Computed values

We ran LAK on Sc3Ag3Te2Se4 (space group C2/m) (remark: doubtful: it includes the strain energy of another functional's geometry) and found that its ΔE_mix vs. P-3m1 ScAgTe2 and P-3m1 ScAgSe2 is 6.376 meV atom⁻¹.